Computed values

formula & symmetry & system & method & net spin moment of the cell [μB] & largest spin moment on one atom [μB] \\
\hline
polar orthorhombic HfO2 & Pca21 & H on the O site (4-fold site), doped with 12.5% hydrogen & BEEF-vdW & 1 & 0.202 \\